First-principles data

ZrGeO4 (space group P4/nbm); HSE (remark: doubtful: the cell and its end members may not have kept one structure); mixing energy relative to GeO2 and ZrO2 in the Pbcn structure: -8.254 meV per atom